r2SCAN+rVV10 + harmonic transition-state theory on rescaled rev-vdW-DF2 geometries and vibrations gives outward N diffusion at Mo(100) (1.3 N atoms/nm², from the lowest-energy site at a depth of 2.15–4.3 Å to the lowest-energy site within 2.15 Å below the surface) (remark: the same calculation in rev-vdW-DF2 missed its lab check) a log10 k (k in s⁻¹) at 200 °C of 1.8, a log10 k (k in s⁻¹) at 300 °C of 3.8 and a log10 k (k in s⁻¹) at 400 °C of 5.1.